Simulation summary

near-interfacial Si-site C in the SiO2/4H-SiC(11-20) system, 0.6 Å into the amorphous SiO2 from interface 2, at a site bonded to 1 C + 3 O / HISS (remark: one site in one model; shallow levels aren't counted; involves a charge that breaks a bond of the interface's own; its depth differs with its charge) / trap charge state in equilibrium with EF at Ev of 4H-SiC 2 e / stable charge state at the CBM of 4H-SiC -2 e